Task: estimate the GGA-PBEsol result for rhombohedral Zn3InScO6 (space group R3m, rhombohedral) (+3% uniaxial strain along [11-20]) (remark: doubtful: two programs disagree under PBEsol).
Answer: hole conductivity effective mass (directional harmonic mean) 1.099 m_e

Q: What does GGA-PBEsol give for BeZn3S4 (space group P3m1)?
A: The hole conductivity effective mass (directional harmonic mean) is 0.486 m_e, the G_Hill is 37.64 GPa, the E_VRH is 97.91 GPa, the elastic stiffness coefficient c11 is 130.8 GPa and the elastic stiffness coefficient c12 is 58.87 GPa.